DFT results

[HSE06+D3] HfTiS₄ (C2/m), sheet, 3 layers thick: cleavage energy = 0.28 J/m2
[SCAN+rVV10] PdSnSe₄ (C2/m), sheet, 2 layers thick: cleavage energy = 0.35 J/m2
[PET-MAD-S 1.6+D3(BJ) (machine-learned potential)] HfSSe (C2/m), sheet, 5 layers thick: cleavage energy = 0.36 J/m2
[rVV10] InSbSe3 (Cmc21), sheet, 1 layer: cleavage energy = 0.37 J/m2
[r2SCAN+D3(BJ)] BiTeSe₄ (P1̄), sheet, 3 layers thick: cleavage energy = 0.39 J/m2
[rVV10] Nb₃S₄ (P3̄m1), sheet, 2 layers thick: cleavage energy = 0.49 J/m2
[DFT (LDA)] YBiO₂I₂ (P4mm), sheet, 3 layers thick: cleavage energy = 0.17 J/m2
[r2SCAN+D3(BJ)] SbTeCl (P3m1), sheet, 3 layers thick: cleavage energy = 0.44 J/m2